Simulation summary

When an N-vacancy defect near the interface of pseudomorphically strained Al₀.₅Ga₀.₅N on GaN(0001) (4.2 Å into the GaN from interface 1, the Ga face, (0001), of GaN against Al0.5Ga0.5N, at a site bonded to 4 Ga) is calculated with r2SCAN meta-GGA (remark: one site in one model; shallow levels aren't counted), the charge state stable throughout the band gap of GaN is 1 e.

When S at the N site near the Si₃N₄-on-GaN polar-face interfaces (3.9 Å into the GaN from interface 1, the Ga face, (0001), of GaN against Si3N4) is calculated with HISS (remark: one site in one model; shallow levels aren't counted), the charge state stable throughout the band gap of GaN is 1 e.